Task: estimate the optB88-vdW result for Al<sub>3</sub>SrBa<sub>2</sub>Si<sub>3</sub>H<sub>3</sub> in #146 (remark: doubtful: it includes the strain energy of another functional's geometry).
Answer: mixing enthalpy with respect to P3m1 SrAlSiH and P3m1 BaAlSiH 3.858 meV/atom